Relaxed structures from a DFT study of Se on As's site next to a vacancy of As in GaAs (F-43m)

They can include metastable forms and reference structures, such as a clean host or a free molecule. Learned potentials proposed many of the starting structures, and made any amorphous part.

A periodic cell (As106Ga108Se, charge -2), relaxed in HSE06:
215
Lattice="0 0 -17.0037 17.0042 0 0 0 -17.0043 0" pbc="T T T"
Ga 2.832 -14.196 -16.997
Ga 8.502 -14.172 -16.998
Ga 0.005 -11.339 -16.999
Ga 5.665 -11.337 -16.998
Ga 11.336 -11.336 -17
Ga 14.172 -8.502 -16.998
Ga 11.336 -5.665 -16.998
Ga 14.196 -2.832 -16.997
Ga 11.339 -0.005 -16.999
Ga 0.026 -5.6 -16.908
Ga 0.052 -0.052 -16.889
Ga 5.599 -0.026 -16.908
As 1.514 -4.044 -15.798
As 4.043 -1.514 -15.799
As 7.09 -15.582 -15.584
As 12.751 -15.586 -15.579
As 4.249 -12.754 -15.584
As 15.586 -12.751 -15.579
As 9.916 -12.746 -15.582
As 1.416 -9.909 -15.587
As 7.071 -9.902 -15.587
As 12.746 -9.916 -15.582
As 9.902 -7.071 -15.587
As 15.582 -7.09 -15.584
As 4.209 -7.03 -15.603
As 7.03 -4.209 -15.603
As 12.754 -4.249 -15.584
As 9.909 -1.416 -15.587
As 1.422 -15.554 -15.521
As 15.554 -1.422 -15.521
Ga 2.715 -5.533 -14.281
Ga 5.532 -2.715 -14.282
Ga 8.492 -16.999 -14.163
Ga 5.668 -14.175 -14.165
Ga 11.335 -14.169 -14.168
Ga 2.834 -11.33 -14.173
Ga 8.492 -11.325 -14.172
Ga 14.169 -11.335 -14.168
Ga 5.641 -8.46 -14.197
Ga 11.325 -8.492 -14.172
Ga 16.998 -8.492 -14.163
Ga 14.175 -5.668 -14.165
Ga 8.46 -5.64 -14.197
Ga 0.046 -2.904 -14.232
Ga 11.33 -2.834 -14.173
Ga 2.904 -0.046 -14.232
Ga 0.01 -14.149 -14.143
Ga 14.149 -0.01 -14.143
As 4.246 -15.591 -12.757
As 7.082 -12.744 -12.752
As 4.247 -9.897 -12.766
As 9.913 -9.913 -12.753
As 7.068 -7.068 -12.766
As 12.744 -7.082 -12.752
As 1.421 -7.047 -12.79
As 4.223 -4.223 -12.812
As 9.897 -4.247 -12.767
As 15.591 -4.246 -12.757
As 1.413 -1.413 -12.792
As 7.046 -1.421 -12.791
As 9.919 -15.585 -12.746
As 15.584 -15.584 -12.746
As 12.753 -12.753 -12.747
As 1.42 -12.729 -12.73
As 15.585 -9.919 -12.746
As 12.729 -1.42 -12.73
Ga 2.82 -8.472 -11.364
Ga 5.632 -5.632 -11.382
Ga 2.821 -2.821 -11.371
Ga 8.472 -2.82 -11.365
Ga 0.015 -0.015 -11.356
Ga 5.668 -16.999 -11.347
Ga 2.838 -14.176 -11.34
Ga 8.499 -14.166 -11.336
Ga 14.174 -14.174 -11.329
Ga -0.001 -11.328 -11.321
Ga 5.661 -11.323 -11.345
Ga 11.334 -11.334 -11.336
Ga 8.489 -8.489 -11.349
Ga 14.166 -8.499 -11.336
Ga 11.323 -5.661 -11.346
Ga 16.999 -5.668 -11.347
Ga 14.176 -2.838 -11.34
Ga 11.328 0.001 -11.321
As 1.417 -15.592 -9.919
As 7.086 -15.586 -9.918
As 12.758 -15.591 -9.907
As 9.921 -12.753 -9.916
As 15.591 -12.758 -9.907
As 4.252 -12.75 -9.923
As 1.423 -9.905 -9.927
As 7.083 -9.913 -9.925
As 12.753 -9.921 -9.916
As 4.247 -7.069 -9.941
As 9.913 -7.083 -9.925
As 15.586 -7.086 -9.918
As 12.75 -4.252 -9.923
As 1.416 -4.245 -9.931
As 7.069 -4.247 -9.941
As 4.245 -1.416 -9.93
As 9.905 -1.423 -9.928
As 15.592 -1.417 -9.92
Ga 8.511 -17.002 -8.507
Ga 0.005 -14.183 -8.489
Ga 5.665 -14.173 -8.501
Ga 11.341 -14.172 -8.496
Ga 2.832 -11.336 -8.508
Ga 8.5 -11.335 -8.505
Ga 14.172 -11.341 -8.496
Ga 5.659 -8.491 -8.52
Ga 11.334 -8.5 -8.505
Ga 17.002 -8.511 -8.507
Ga 2.83 -5.662 -8.514
Ga 8.491 -5.659 -8.52
Ga 14.173 -5.665 -8.501
Ga 0.006 -2.836 -8.499
Ga 5.662 -2.83 -8.514
Ga 11.336 -2.831 -8.508
Ga 2.836 -0.006 -8.499
Ga 14.183 -0.005 -8.489
As 4.254 -15.592 -7.079
As 9.928 -15.591 -7.08
As 15.606 -15.606 -7.059
As 1.426 -12.758 -7.08
As 7.089 -12.756 -7.086
As 12.761 -12.761 -7.076
As 4.255 -9.919 -7.096
As 9.922 -9.922 -7.086
As 15.591 -9.928 -7.08
As 1.421 -7.099 -7.103
As 7.086 -7.086 -7.099
As 12.756 -7.089 -7.086
As 9.919 -4.255 -7.096
As 15.592 -4.254 -7.079
As 4.249 -4.249 -7.091
As 1.42 -1.42 -7.074
As 7.099 -1.421 -7.103
As 12.758 -1.426 -7.08
Ga 8.507 -14.176 -5.664
Ga 14.183 -14.183 -5.655
Ga 0.004 -11.349 -5.657
Ga 5.665 -11.341 -5.672
Ga 11.342 -11.342 -5.665
Ga 2.831 -8.512 -5.676
Ga 8.502 -8.502 -5.676
Ga 14.176 -8.507 -5.664
Ga 0.013 -5.69 -5.677
Ga 5.669 -5.669 -5.683
Ga 11.341 -5.665 -5.672
Ga 2.839 -2.839 -5.652
Ga 8.512 -2.831 -5.676
Ga 5.69 -0.013 -5.677
Ga 11.349 -0.004 -5.657
Ga 2.826 -14.191 -5.646
Ga 14.191 -2.826 -5.646
Ga 0.019 -0.019 -5.613
As 4.256 -12.754 -4.251
As 7.094 -9.927 -4.259
As 4.27 -7.106 -4.267
As 9.927 -7.094 -4.259
As 1.421 -4.287 -4.266
As 7.106 -4.27 -4.267
As 12.754 -4.256 -4.251
As 4.286 -1.421 -4.266
As 1.471 -15.632 -4.202
As 7.088 -15.584 -4.249
As 12.777 -15.606 -4.232
As 9.929 -12.761 -4.248
As 15.605 -12.777 -4.233
As 1.417 -9.919 -4.246
As 12.761 -9.929 -4.248
As 15.584 -7.088 -4.249
As 15.632 -1.471 -4.201
As 9.919 -1.417 -4.246
Ga 2.845 -5.7 -2.864
Ga 5.7 -2.845 -2.864
Ga 0.018 -14.217 -2.811
Ga 5.687 -14.151 -2.82
Ga 11.347 -14.184 -2.828
Ga 2.833 -11.345 -2.829
Ga 8.515 -11.335 -2.833
Ga 14.184 -11.347 -2.828
Ga 0.014 -8.483 -2.822
Ga 5.673 -8.52 -2.838
Ga 11.335 -8.515 -2.833
Ga 8.52 -5.673 -2.838
Ga 14.151 -5.687 -2.82
Ga 11.345 -2.833 -2.829
Ga 8.483 -0.014 -2.822
Ga 14.217 -0.018 -2.811
Ga 0.067 -2.918 -2.73
Ga 2.918 -0.066 -2.73
As 4.312 -15.555 -1.404
As 9.915 -15.594 -1.415
As 15.622 -15.622 -1.361
As 1.42 -12.761 -1.41
As 12.755 -12.756 -1.409
As 7.104 -12.734 -1.412
As 4.248 -9.92 -1.416
As 9.916 -9.916 -1.414
As 15.594 -9.915 -1.415
As 7.083 -7.083 -1.435
As 12.733 -7.104 -1.412
As 1.407 -7.05 -1.394
As 15.555 -4.312 -1.403
Se 4.205 -4.205 -1.429
As 9.92 -4.248 -1.416
As 7.05 -1.407 -1.394
As 12.761 -1.42 -1.41
Ga 1.342 -1.341 -1.437
Ga 14.184 -14.184 -0.002
Ga 2.83 -8.485 -0.01
Ga 8.495 -8.495 -0.001
Ga 5.659 -5.66 -0.033
Ga 8.485 -2.83 -0.01
